Simulation summary

Br1 Cl4 Pu2 (R-3m) / r2SCAN+rVV10 / magnetic moment at the Pu site 5.17 μ_B
Ba1 F10 Te2 (C2/c) / r2SCAN+rVV10 / EFG tensor eigenvalue V_zz for Ba 6.27 ×10²¹ V/m² / EFG asymmetry (Ba) 0.64 / magnitude of the Ba quadrupole coupling constant 35.8 MHz / highest-frequency Ba NQR line 19.0 MHz / EFG tensor eigenvalue V_zz for Te -35.7 ×10²¹ V/m² / EFG asymmetry (Te) 0.02
europium titanate (I4/mcm) / r2SCAN / Bader partial charge averaged over Eu sites 1.74 e / Bader partial charge averaged over Ti sites 2.26 e / Bader partial charge averaged over O sites -1.33 e
LaAu3Zn4 (P4/mmm) / r2SCAN / average Bader volume per La atom 22.4 Å³ / average Bader volume per Au atom 25.4 Å³ / average Bader volume per Zn atom 15.0 Å³
Ge1 In1 Te3 (R-3) / r2SCAN+rVV10 / EFG tensor eigenvalue V_zz for In -1.07 ×10²¹ V/m² / EFG asymmetry (In) 0.00 / magnitude of the In quadrupole coupling constant 20.0 MHz / highest-frequency In NQR line 3.34 MHz / EFG tensor eigenvalue V_zz for Ge -4.74 ×10²¹ V/m² / EFG asymmetry (Ge) 0.00
Ni2 Se1 Te1 (Amm2) / r2SCAN / average volume per atom 17.9 Å3/atom
Se4 V1 Zr2 (C2/m) / r2SCAN / total magnetic moment per atom 0.00 μB per atom
Co1 Mn1 O6 Y2 (P2_1/c) / r2SCAN+U / computed E_g 1.85 eV
C9H11NOS (P-1) / r2SCAN+rVV10 / n-type DOS effective mass 8.9 m_e / effective density of states for electrons at T = 300 K 6.7e+20 cm⁻³ / energy distance from the lowest conduction band to the next 0.07 eV / hole mass 6.7 m_e / m_dh* 5.0 m_e / hole effective density of states (Nv) at 300 K 2.8e+20 cm⁻³
ZnMn3O7 (R-3) / r2SCAN+U+rVV10 / n-type DOS effective mass 3.0 m_e / effective density of states for electrons at T = 300 K 1.3e+20 cm⁻³ / energy separation to the next conduction band of the same spin 0.04 eV / energy of the opposite-spin conduction band minimum above the CBM 0.59 eV / hole mass 7.4 m_e / m_dh* 7.5 m_e
C2H6BF4N5 (P-1) / r2SCAN+rVV10 / formation energy -1.05 eV per atom
Bi1 La5 Sb4 (R-3m) / r2SCAN+rVV10 / product of resistivity and electron mean free path along the least favourable axis 208 ×10⁻¹⁶ Ω m²